| Compound | Space group | System | Method | Remark | Result |
|---|---|---|---|---|---|
| GeTa2O6 | Cc | interstitial O, in the growth that favours it most | r2SCAN with HSE06 band edges | - | formation energy with Fermi level at valence band top (charge +2) -0.28 eV; formation energy with Fermi level at valence band top (charge +1) 0.99 eV; formation energy with Fermi level at valence band top (charge 0) 1.82 eV; formation energy with Fermi level at valence band top (charge -2) 6.32 eV |
| defect chalcopyrite CdAl$_2$Te$_4$ | - | N$_{Te}$ center, in the growth that favours it most | r2SCAN+rVV10 with HSE06 band edges | further charges may be stable | formation energy with Fermi level at valence band top (charge 0) 3.34 eV; formation energy with Fermi level at valence band top (charge -1) 3.86 eV |
| Ta2FePtSn2 | I-42d | In on Sn's site, in the growth that favours it most | r2SCAN with HSE06 band edges | - | formation energy with Fermi level at valence band top (charge 0) 1.24 eV; formation energy with Fermi level at valence band top (charge -1) 1.34 eV |
| anhydrite II (calcium sulphate) | - | Cu$_{i}$ center, in the growth that favours it most | r2SCAN with HSE06 band edges | further charges may be stable | formation energy with Fermi level at valence band top (charge +3) -1.93 eV; formation energy with Fermi level at valence band top (charge +2) -2.50 eV; formation energy with Fermi level at valence band top (charge +1) -0.97 eV; formation energy with Fermi level at valence band top (charge 0) 4.95 eV; formation energy with Fermi level at valence band top (charge -1) 9.99 eV |